| formula | case | functional | remark | result |
|---|---|---|---|---|
| reaction Mo((CH3)3CN)Cl2* → Mo((CH3)3CN)Cl* + Cl* on Mo(110) | - | harmonic transition-state theory on RPBE//rev-vdW-DF2 | a bond is so stretched that an adsorbate may be little more than its pieces; no saddle, as the path falls straight to the products | log10 of the forward rate constant in s⁻¹ (200 °C) 13.0; log10 of the forward rate constant in s⁻¹ (300 °C) 13.0; log10 of the forward rate constant in s⁻¹ (400 °C) 13.0 |
| splitting of surface-bound N<sub>2</sub>H<sub>4</sub> into 2 surface-bound NH<sub>2</sub> fragments on the (111) face of iridium already carrying 7.8 CO per square nanometer | 1.03 nm² cell | harmonic transition-state theory on r2SCAN+rVV10//rev-vdW-DF2 | the same calculation in rev-vdW-DF2 missed its lab check on clean surfaces' barriers; the layer rearranges into a higher form than its reference, and a lower one may exist; the saddle is mainly another motion than the bond's breaking | log10 of the forward rate constant in s⁻¹ (200 °C) 7.7; log10 of the forward rate constant in s⁻¹ (300 °C) 8.8; log10 of the forward rate constant in s⁻¹ (400 °C) 9.6; log10 of the backward rate constant in s⁻¹ (300 °C, per site at unit coverages) 0.5 |
| reaction Rh(EtCp)(chd)* → Rh(EtCp)* + chd* on Rh(211) precovered with 7.9 O per nm² | 1.78 nm² cell, chd: 1,3-cyclohexadiene | harmonic transition-state theory on RPBE//rev-vdW-DF2 | the layer rearranges into a higher form than its reference, and a lower one may exist; an adsorbate's ring lies on the surface, and has nearly left its metal; may be too fast, as any rise to the separated fragments isn't counted; the reactant is unbound in this method, so this means little | log10 of the forward rate constant in s⁻¹ (200 °C) 12.1; log10 of the forward rate constant in s⁻¹ (300 °C) 12.3; log10 of the forward rate constant in s⁻¹ (400 °C) 12.4 |
| the reaction MoF6* + H* → MoF5* + HF* on Mo/Si-terminated tetragonal MoSi2(110) | - | harmonic transition-state theory on r2SCAN+rVV10//rev-vdW-DF2 | the same calculation in rev-vdW-DF2 missed its lab check on barriers; the saddle is only one stage's, and another may be higher; a lower path, on which other bonds change too, may exist; DFT didn't follow the whole path; the saddle is mainly another motion than the bond's breaking | log10 of the forward rate constant in s⁻¹ (200 °C, per site at unit coverages) -2.1; log10 of the forward rate constant in s⁻¹ (300 °C, per site at unit coverages) 0.7; log10 of the forward rate constant in s⁻¹ (400 °C, per site at unit coverages) 2.7; log10 of the backward rate constant in s⁻¹ (300 °C, per site at unit coverages) -3.8 |
| cleavage of hydrogen from surface-bound CH<sub>2</sub>C(CH<sub>2</sub>)NH<sub>2</sub>, with CH<sub>2</sub>C(CH<sub>2</sub>)NH and H both staying adsorbed, on NiAl(100) terminated by aluminum | - | harmonic transition-state theory on r2SCAN+rVV10//rev-vdW-DF2 | the same calculation in rev-vdW-DF2 missed its lab check on barriers | log10 of the forward rate constant in s⁻¹ (200 °C) 4.9; log10 of the forward rate constant in s⁻¹ (300 °C) 6.2; log10 of the forward rate constant in s⁻¹ (400 °C) 7.2; log10 of the backward rate constant in s⁻¹ (300 °C, per site at unit coverages) -5.2 |
| the reaction Ru(cod)(CO)3* → Ru(CO)3* + cod* on Ru(0001) precovered with 7.5 O per nm² | 1.59 nm² cell, cod: 1,5-cyclooctadiene | harmonic transition-state theory on RPBE//rev-vdW-DF2 | a ligand is bound by another atom than usual; the barrier may be far too high, as the path may not begin at the reactant's lowest pose; only an estimate, as no saddle converged; may be too fast, as any rise to the separated fragments isn't counted | log10 of the forward rate constant in s⁻¹ (200 °C) 7.0; log10 of the forward rate constant in s⁻¹ (300 °C) 8.9; log10 of the forward rate constant in s⁻¹ (400 °C) 10.2 |
| the reaction Co(CH3N(CH3)CH2CHN(CH3)CH3)Cl2* → CoCl2* + CH3N(CH3)CH2CHN(CH3)CH3* on Si-terminated CoSi2(111) | - | harmonic transition-state theory on RPBE//rev-vdW-DF2 | a bond is so stretched that an adsorbate may be little more than its pieces | log10 of the forward rate constant in s⁻¹ (200 °C) 13.0; log10 of the forward rate constant in s⁻¹ (300 °C) 13.1; log10 of the forward rate constant in s⁻¹ (400 °C) 13.1 |
| AlF<sub>2</sub>I* → AlF<sub>2</sub>* + I* step on Al-terminated D0₂₃-ZrAl<sub>3</sub>(110) | - | harmonic transition-state theory on optB88-vdW//rev-vdW-DF2 | the same calculation in rev-vdW-DF2 missed its lab check on barriers | log10 of the forward rate constant in s⁻¹ (200 °C) 11.8; log10 of the forward rate constant in s⁻¹ (300 °C) 11.9; log10 of the forward rate constant in s⁻¹ (400 °C) 12.1; log10 of the backward rate constant in s⁻¹ (300 °C, per site at unit coverages) 11.4; log10 of the reaction probability per collision from the gas (300 °C) 0.0 |
| reaction Al(CH3CH(CH2)CH3)3* → Al(CH3CH(CH2)CH3)2* + CH3CH(CH2)CH3* on Al/Cu-terminated η2-CuAl(001) (axes b < c < a) | - | harmonic transition-state theory on rev-vdW-DF2 | this method missed its lab check on barriers; a pose with a barely broken bond is lower | log10 of the forward rate constant in s⁻¹ (200 °C) 10.5; log10 of the forward rate constant in s⁻¹ (300 °C) 10.8; log10 of the forward rate constant in s⁻¹ (400 °C) 11.1 |
| reaction NiCp2* → Ni(Cp)* + (Cp)* on Ni/Si-terminated NiSi(111) precovered with 5.2 CH3 per nm² | 1.54 nm² cell | harmonic transition-state theory on optB88-vdW//rev-vdW-DF2 | the same calculation in rev-vdW-DF2 missed its lab check on clean surfaces' barriers; a lower path, on which other bonds change too, may exist; DFT didn't follow the whole path; the saddle is mainly another motion than the bond's breaking; may be too fast, as any rise to the separated fragments isn't counted | log10 of the forward rate constant in s⁻¹ (200 °C) -5.4; log10 of the forward rate constant in s⁻¹ (300 °C) -2.2; log10 of the forward rate constant in s⁻¹ (400 °C) 0.1; log10 of the reaction probability per collision from the gas (300 °C, if the layer doesn't block it) -17.0 |
| cleavage of bromine from surface-bound SiBr<sub>3</sub>CH<sub>3</sub>, with SiBr<sub>2</sub>CH<sub>3</sub> and Br both staying adsorbed, on Mo<sub>5</sub>Si<sub>3</sub>(110) terminated by silicon | - | harmonic transition-state theory on RPBE//rev-vdW-DF2 | an adsorbed state has a lower form, perhaps behind a barrier; DFT didn't follow the whole path; the reactant is unbound in this method, so this means little | log10 of the forward rate constant in s⁻¹ (200 °C) 3.8; log10 of the forward rate constant in s⁻¹ (300 °C) 5.3; log10 of the forward rate constant in s⁻¹ (400 °C) 6.4 |
| the reaction Al(C2H5)3Cl* → Al(C2H5)3* + Cl* on Al-terminated Ni2Al3(10-11) | - | harmonic transition-state theory on optB88-vdW//rev-vdW-DF2 | the same calculation in rev-vdW-DF2 missed its lab check on barriers; no saddle, and the path may rise further; a reactant or product has no intact minimum | log10 of the forward rate constant in s⁻¹ (200 °C) 8.7; log10 of the forward rate constant in s⁻¹ (300 °C) 9.7; log10 of the forward rate constant in s⁻¹ (400 °C) 10.3 |